[optB88-vdW] TiPdGe (space group P-62m, hexagonal): N(E) within ~0.4 eV of E_F = 0.662 states/eV per atom